DFT results

formula  case  theory  remark  result
clean Ru(0001) surface  C atom (bonded to 3 H and C; one of 3 alike) of intact adsorbed dicobalt hexacarbonyl tert-butylacetylene, θ = 0.63 nm⁻²  r2SCAN+rVV10  partly dissociated, with a bond stretched by over 18%  C–H bond length 1.09 Å; r(C-C) 1.54 Å; perpendicular height above the outermost heavy atom of the adsorbate-free substrate 4.1 Å
amine-functionalized monoclinic HfO₂(001) bearing 3.8 bridging NH₂ and 3.8 bridging OH groups per square nanometer  C atom (bonded to H and 2 C) of intact adsorbed acetylacetone (enol), θ = 0.95 nm⁻²  r2SCAN+rVV10  the surface is metastable, as it has a lower form; at best metastable, as a reacted form is lower  C–H bond length 1.08 Å; length of the shortest carbon–carbon bond 1.37 Å; largest bonded C–C distance 1.43 Å; perpendicular height above the outermost heavy atom of the adsorbate-free substrate 2.7 Å
amorphous Al2O3 with 7.2 OH per nm²  C atom (bonded to 3 H and C) of intact adsorbed BuPO3H2, coverage 0.45 per nm²  r2SCAN+rVV10  one small patch, and a learned potential made the glass; the surface is metastable, as it has a lower form  C–H bond length 1.09 Å; r(C-C) 1.52 Å; perpendicular height above the outermost heavy atom of the adsorbate-free substrate 0.8 Å
beta-Si₃N₄ (0001) (clean surface)  C atom (bonded to H and 2 C, and to Si of the surface; C-C 1.48 Å, C-surface Si 1.93 Å) of adsorbed MgCp2 (with a ligand detached from its metal), θ = 0.67 nm⁻²  r2SCAN+rVV10  the surface is metastable, as it has a lower form; partly dissociated, with a bond stretched by over 18%; at best metastable, as a reacted form is lower  C–H bond length 1.10 Å; perpendicular height above the outermost heavy atom of the adsorbate-free substrate 1.5 Å
α-cristobalite SiO₂(101) surface with 2.4 OSi(CH3)3 and 2.4 OH groups per nm²  C atom (in a molecule with no bond to the surface; bonded to 3 H and C; C-C 1.53 Å) of intact adsorbed 2,2,6,6-tetramethyl-3,5-heptanedione (enol), θ = 0.61 nm⁻²  r2SCAN+rVV10  one of several forms of this termination  C–H bond length 1.09 Å; perpendicular height above the outermost heavy atom of the adsorbate-free substrate -0.9 Å
hydroxylated β-Ga2O3(010), with 5.8 terminal OH and 5.8 bridging OH per nm²  C atom (in C2H3O2; bonded to 3 H and C) of the adsorbed product of the step OH* + AcOH → OAc* + H2O, coverage 0.73 per nm²  r2SCAN+rVV10  the product may have lower forms  C–H bond length 1.09 Å; r(C-C) 1.49 Å; perpendicular height above the outermost heavy atom of the adsorbate-free substrate 2.0 Å